## orthorhombic Cd4Te3S in Pmm2, orthorhombic, point defect Li_{Cd}, Wyckoff 1b, (x, y, z) = (0, 0.5, 0.06)
DD-RSH-CAM results
transition level ε(0/-) measured from the VBM: 0.12 eV
transition level ε(0/-) measured down from the CBM: 1.58 eV

## Ag2Ti2P2S11 in Pnma, (001) surface, ending in 2 S over 2 Ag
r2SCAN+rVV10 results
out-of-plane displacement of outer sulfur atoms (positive away from the slab centre): 0.03 Å

## CdS1−xSex (x = 0.886) in P63mc, hexagonal, random alloy
r2SCAN+rVV10 results
mean atomic volume: 28.0 A^3/atom

## monoclinic Rb6InP3S14 in C2/c, monoclinic, point defect V_{Rb}, Wyck. 8f, x/a = 0.09, y/b = 0.12, z/c = 0.09
r2SCAN+rVV10 with HSE06 band edges results
remark: further charges may be stable
no. of unpaired electrons for defect charge 0: 1
no. of unpaired electrons for defect charge -1: 0.00

## Ga4TiO8 in C2/m, (71-1) surface, ending in Ga4TiO8 over Ga4TiO8, from the bulk band edges
r2SCAN results
valence band maximum below the vacuum level: 7.91 eV

## 2H-niobium(IV) selenide in P63/mmc, hexagonal
r2SCAN+rVV10 results
net magnetic moment μ: 0.29 Bohr magnetons per atom

## Sr2In2O5 in C2/m, interstitial O
HSE06 results
remark: further charges may be stable
transition level ε(+/0) measured from the VBM: 0.40 eV
transition level ε(+/0) measured down from the CBM: 2.63 eV
transition level ε(0/2-) measured from the VBM: 2.28 eV
transition level ε(0/2-) measured down from the CBM: 0.75 eV

## sphene (calcium titanosilicate) in C2/c, monoclinic, point defect V_{O}, reduced coordinates (0, 0.07, 0.25), position 4e
r2SCAN with HSE06 band edges results
remark: further charges may be stable
spectral width of the emission at T = 300 K (h⁺ capture, initial q = +1): 0.75 eV

## Er2HfS5 in Pnma, F on S's site, site 8d at 0.1 0.04 0.66, in the growth that favours it most
r2SCAN with HSE06 band edges results
formation energy (charge +1, Fermi level at VBM): -0.89 eV
formation energy (charge 0, Fermi level at VBM): 1.15 eV

## Cd3BeS4 in P-43m, Ni on Cd's site
HSE06 results
transition level ε(0/-) measured from the VBM: 2.31 eV
transition level ε(0/-) measured down from the CBM: 0.44 eV

## tetragonal In4GeSb2Te in I-42m, tetragonal, (110) surface, outermost layer half a layer of Sb, subsurface In, from the bulk band edges
r2SCAN+rVV10 results
EA: 5.00 eV

## monoclinic C10H14Cl2N4O7P2 in C2/c, monoclinic, self-trapped electron
r2SCAN+rVV10 results
remark: the carrier may be free
self-trapping energy E_ST: 0.41 eV
level position below the CBM: 0.93 eV
structural distortion energy ΔE_dist: 0.52 eV

## monoclinic MgBe2Te3 in Cc, monoclinic, point defect Te_{i}
r2SCAN+rVV10 with HSE06 band edges results
transition level ε(2+/+) measured from the VBM: 0.39 eV
transition level ε(2+/+) measured down from the CBM: 2.37 eV
transition level ε(+/0) measured from the VBM: 0.52 eV
transition level ε(+/0) measured down from the CBM: 2.24 eV
transition level ε(0/-) measured from the VBM: 2.01 eV
transition level ε(0/-) measured down from the CBM: 0.75 eV

## chalcopyrite silver gallium disulfide, (110) surface, outermost layer S, subsurface AgGa, from the bulk band edges
HSE06 results
valence band maximum below the vacuum level: 6.54 eV

## aluminium antimonide, point defect Sn_{Sb}, at the defect's most favorable μ limit
r2SCAN+rVV10 with HSE06 band edges results
remark: further charges may be stable
defect formation energy with E_F halfway between the VBM and CBM: 0.44 eV

## Be2TeS in I-42d, P on S's site, in the growth that favours it most
r2SCAN with HSE06 band edges results
remark: further charges may be stable
formation energy (charge 0, Fermi level at VBM): 0.84 eV
formation energy (charge -1, Fermi level at VBM): 1.67 eV

## triclinic Bi2AlSe2BrCl4 in P-1, triclinic, (010) surface, outermost layer Cl, subsurface half a layer of Br and Bi, from the bulk band edges
r2SCAN+rVV10 results
EA: 5.15 eV

## tetragonal CdZnGe2P4 in I-4, tetragonal, point defect Li_{Zn}, at the defect's most favorable μ limit
r2SCAN with HSE06 band edges results
defect formation energy with E_F halfway between the VBM and CBM: 0.18 eV

## monoclinic WAl4 in Cm, monoclinic, (021) surface, outermost layer Al, subsurface Al and WAl2
r2SCAN results
electron work function: 4.36 eV

## ErCoSi in Pnma, (001) surface, ending in Er over Si
r2SCAN results
out-of-plane displacement of outer erbium atoms (positive away from the slab centre): -0.39 Å

## monoclinic HfO2 in P21/c, Si on Hf's site next to W on Hf's site
HSE06 results
defect magnetic moment μ in the q = -4 state: 2 Bohr magnetons

## delafossite silver indium oxide, (01-12) surface, outermost layer O, subsurface AgIn, from the bulk band edges
r2SCAN results
EA: 4.91 eV

## monoclinic LiTiF5 in C2/c, monoclinic, point defect Ga_{Ti}
r2SCAN with HSE06 band edges results
remark: further charges may be stable
transition level ε(0/-) measured from the VBM: 3.25 eV
transition level ε(0/-) measured down from the CBM: 3.12 eV

## monoclinic AgNb2PS10 in C2/c, monoclinic
r2SCAN+rVV10 results
first-neighbor distance r(P–S): 2.02 Å
NN S–S separation: 2.02 Å
first-neighbor distance r(Nb–S): 2.47 Å
first-neighbor distance r(Ag–S): 2.57 Å